Crystal & Symmetry & System & Theory & Remark & Result & observed \\
\hline
Cr1 N4 Si2 & P6_3/mmc, no. 194 & - & r2SCAN+rVV10 & - & density 4.03 g/cm³; cohesive energy 5.68 eV/atom & - \\
Ag1 La4 Na3 Te8 & R3m, no. 160 & - & r2SCAN+rVV10 & - & formation energy -1.51 eV/atom & - \\
6H-rubidium magnesium chloride & P6_3/mmc, no. 194 & - & HSE06 hybrid DFT & - & theoretical least direct gap 6.34 eV & - \\
barium ruthenate & Pmn2_1, no. 31 & - & r2SCAN meta-GGA & - & shear modulus 38 GPa; Young's modulus 98 GPa & - \\
N6 Sc2 Zr3 & C2/m, no. 12 & point defect He(i) & r2SCAN meta-GGA & - & change of the cell's net moment with one He atom added 0.00 μB & - \\
Hf2In2N & P-6m2 & - & r2SCAN meta-GGA & - & density 10.63 g/cm³; cohesive energy 5.35 eV/atom; states at Fermi level 0.339 per eV per atom & - \\
Al6 Cs1 K1 N4 O4 & I-42d, no. 122 & (001) surface plane & r2SCAN+rVV10 & may be polar & surface energy 0.53 J/m2 & - \\
monoclinic arsenic selenide & P2_1/c, no. 14 & - & HSE06 hybrid DFT & - & theoretical band gap 2.00 eV & optical gap = 2.0 eV (monoclinic, single crystal, 10 K, direct-transition fit to absorption edge) \\
TiRu2OsAl2 & P4/mmm & - & r2SCAN meta-GGA & - & volume 13.7 Å³/atom & - \\
Hf6Ni16Ge7 & Fm-3m & (311) surface, no spin & r2SCAN meta-GGA & - & surface energy 2.29 J/m2 & - \\
Ba4 Fe6 O16 Se1 & I-43m, no. 217 & - & HSE06 hybrid DFT & - & theoretical band gap 4.45 eV & - \\
Al2 Ga1 In1 N8 Sn2 Zn2 & Pc, no. 7 & - & r2SCAN+rVV10 & - & formation energy -0.59 eV/atom & - \\